DFT results

| Formula | Symmetry | Functional | ΔEf [eV atom⁻¹] |
|---|---|---|---|
| Ag₂PbBr₄ | C2/m, #12 | GGA-PBEsol | -0.65 |